DFT results

* chalcopyrite CdGeP2 (I-42d): AFQMC on cohesion (against r²SCAN) ΔE_coh (AFQMC − DFT) 0.10 eV/atom
* Li2MgGeTe4 (I-4), (112) surface: r2SCAN surface energy γ 0.40 J/m2
* Na2MgSiO4 (Pc): r2SCAN bulk modulus 80 GPa
* Fe₃Co (P4/mmm, #123): r2SCAN largest atom-resolved magnetic moment 2.87 μ_B, μ_0M_s 2.48 T, spin polarization ratio at the Fermi energy (absolute value) 18 %, energetic preference for ferromagnetism over the lowest-lying alternative ordering 220 meV per magnetic atom; vs lab value: Fe3Co (phase not stated): saturation magnetisation 2.504 T (298 K)
* P₂Cl₄(102̄) slab (P2₁/c, #14): r²SCAN+rVV10 surface energy γ 0.11 J/m2
* YInSe₂ (R3̄m, #166): r²SCAN+rVV10 bulk modulus 43 GPa
* MgP₂ (Pna2₁, #33): r2SCAN shear modulus μ 25 GPa, elastic modulus 65 GPa
* Rb2Cu2Cl5 (Pnma): HSE06 formation energy from the elements -1.32 eV/atom
* Al₃Si₂P₃ (R3m, #160): r2SCAN V/N 20.6 Å³/atom
* NbSiO₄ (I4₁/amd, #141): r2SCAN V/N 10.7 Å³/atom
* HgCd₂Te₃ (Cc, #9): r2SCAN density ρ 6.33 g/cm3, E_hull (compound itself excluded from the hull) 4 meV atom⁻¹, cohesive energy of the solid 2.01 eV/atom
* Cs2V5O13 (I4mm): HSE06 calculated band gap 2.45 eV
* FeCo₄Ga₅ (P4/mmm, #123): r2SCAN bulk modulus 162 GPa
* Mn₃PdN antiperovskite: r2SCAN density ρ 7.52 g/cm3, E_hull (compound itself excluded from the hull) -31 meV atom⁻¹, cohesive energy of the solid 4.26 eV/atom, total density of states (TDOS) at EF 0.39 per eV per atom
* Lu₃Ni₆Si₂ (Im3̄m, #229): r2SCAN shear modulus μ 83 GPa, elastic modulus 208 GPa
* ScNbFe₄ (F4̄3m, #216): r2SCAN shear modulus μ 87 GPa, elastic modulus 215 GPa
* FeNi₅(101) slab (C2/m, #12): r2SCAN surface energy γ 2.21 J/m2
* Y₂Ni₂Ga₇Ge (I4mm, #107): r2SCAN density ρ 6.85 g/cm3, E_hull (compound itself excluded from the hull) 16 meV atom⁻¹, cohesive energy of the solid 3.99 eV/atom, total density of states (TDOS) at EF 0.31 per eV per atom
* Tl₃HoS₃(001) slab (P2₁/m, #11): r²SCAN+rVV10 (remark: 4f levels left out) ionization potential 4.64 eV
* Cs₂CoF₅(110) slab (Cmmm, #65): r2SCAN (remark: may be polar) surface energy γ 0.57 J/m2
* SrPtGa (Pnma, #62), NM calculation: r2SCAN shear modulus μ 16.1 GPa, elastic modulus 45.1 GPa
* In2SnS (I-42d), (102) surface: r²SCAN+rVV10 surface energy γ 0.57 J/m2
* SnTe (Pnma, #62), NM calculation: r²SCAN+rVV10 density ρ 6.43 g/cm3, cohesive energy of the solid 3.23 eV/atom; vs lab value: SnTe (Fm-3m): cohesive energy 568 kJ/mol (heats of formation); SnTe (rock salt, Fm-3m): density 6383 kg/m³ (300 K)
* LiSi₂N₃ (Cmc2₁, #36): diffusion Monte Carlo on cohesion (with LDA's fixed nodes) cohesive energy E_coh from diffusion quantum Monte Carlo 5.60 eV/atom